When NiMn2Sr2Sb4 (P4mm, no. 99) is calculated with GGA-PBE, the volume per atom is 24.9 Å³ per atom.